Calculated properties

We ran GGA-PBE on CdSn5O6 (space group P4mm) (remark: doubtful: it includes the strain energy of another functional's geometry) and found that its formation energy from the elements is -1.06 eV per atom.
We ran r2SCAN meta-GGA on KBaZrNbO6 (space group F-43m) and found that its formation energy from the elements is -3.25 eV per atom.
When VHfO4 (space group #14) is calculated with GGA-PBE, the formation energy from the elements is -2.92 eV per atom.
We ran SevenNet-0 (machine-learned potential) on Nb4Ta2C3 (space group #12) (C2/m ordering, 50% unlike pairs) and found that its formation energy from the elements is -0.57 eV per atom.
We ran GGA-PBEsol on BaEuSn2O6 (space group P4/mmm) and found that its formation energy from the elements is -2.29 eV per atom.
When ordered Al0.2Ga0.8As (space group #160) is calculated with MACE-MPA-0 (machine-learned potential), the formation energy from the elements is -0.38 eV per atom.
When InScSi2O7 (space group C2) is calculated with GGA-PBE, the formation energy from the elements is -2.68 eV per atom.
We ran GGA-PBE on VOs6B3 (space group Cm) and found that its formation energy from the elements is -0.09 eV per atom.
We ran GGA-PBEsol on Co4B3 (space group #15) and found that its formation energy from the elements is -0.34 eV per atom.
We ran MACE-MPA-0 (machine-learned potential) on TiHfSnCaO6 (space group #216) and found that its formation energy from the elements is -2.89 eV per atom.
When ilmenite-type AgSbO3 is calculated with GGA-PBEsol (remark: doubtful: it includes the strain energy of another functional's geometry), the formation energy from the elements is -1.05 eV per atom.
When Mn2PI (space group #8) is calculated with MACE-MPA-0 (machine-learned potential) (remark: doubtful), the formation energy from the elements is -0.23 eV per atom.
When NbTa2C3 (space group #71) is calculated with GGA-PBEsol, the formation energy from the elements is -0.67 eV per atom.
We ran GGA-PBEsol on ordered Cd0.5Zn0.5O (space group #156) and found that its formation energy from the elements is -1.21 eV per atom.
When HgSbNI2 (space group #38) is calculated with DFT-LDA, the formation energy from the elements is 0.22 eV per atom.
When NiRuGe4 (space group #166) is calculated with PET-OMat-S (machine-learned potential), the formation energy from the elements is -0.12 eV per atom.
When MnHgTe2 (space group #115) is calculated with r2SCAN meta-GGA (remark: not the ground state; doubtful: it includes the strain energy of another functional's geometry), the formation energy from the elements is -0.38 eV per atom.
When Zr2LaNaO6 (space group #225) is calculated with r2SCAN meta-GGA, the formation energy from the elements is -3.39 eV per atom.
When WSTe (space group #160) is calculated with rVV10 (remark: doubtful: it includes the strain energy of another functional's geometry), the formation energy from the elements is -0.13 eV per atom.
We ran GGA-PBEsol on Co2SSb2O (space group #6) (remark: doubtful: it includes the strain energy of another functional's geometry) and found that its formation energy from the elements is -0.27 eV per atom.
We ran DFT-LDA on HfSi3C2Ge2 (space group #156) (remark: doubtful: it includes the strain energy of another functional's geometry) and found that its formation energy from the elements is 0.09 eV per atom.
When ReTaSe3Te (space group #156) is calculated with MS2 (remark: doubtful: it includes the strain energy of another functional's geometry), the formation energy from the elements is -0.31 eV per atom.
We ran r2SCAN+rVV10 on ordered Hf0.25Zr0.75Se2 (space group #115) and found that its formation energy from the elements is -1.27 eV per atom.
When FeRbAs3O9 (space group #188) is calculated with PBE+U, the formation energy from the elements is -1.75 eV per atom.
When AlCuRe2 (space group #47) is calculated with MACE-MPA-0 (machine-learned potential), the formation energy from the elements is 0.20 eV per atom.
We ran GGA-PBEsol on Ti2Zr3HfN6 (space group #8) and found that its formation energy from the elements is -1.88 eV per atom.
When Ti2TaAg3 (space group P4/mmm) is calculated with GGA-PBEsol, the formation energy from the elements is 0.14 eV per atom.
When a 2D form of ordered W0.5Mo0.5Se1.5Te0.5 is calculated with PET-OMat-S (machine-learned potential), the formation energy from the elements is -0.50 eV per atom.
When SnNbS3Se (space group #156) is calculated with r2SCAN+rVV10 (remark: doubtful: it includes the strain energy of another functional's geometry), the formation energy from the elements is -0.80 eV per atom.
We ran GGA-PBEsol on ordered TaSi0.75Ge0.25 (space group #47) and found that its formation energy from the elements is -0.25 eV per atom.
When MnFe6Co (space group P4/mmm) is calculated with TPSS (remark: doubtful: it includes the strain energy of another functional's geometry), the formation energy from the elements is 0.01 eV per atom.
When paraelectric LiNbO3 (space group R-3c) is calculated with r2SCAN meta-GGA, the formation energy from the elements is -2.83 eV per atom. Measurements on LiNbO3 (R3c) find a formation enthalpy of -1338 kJ/mol.